DFT results

Q: What does r²SCAN give for triclinic BaAgF5 (P-1, no. 2)?
A: The enthalpy of formation is -2.5 eV per atom.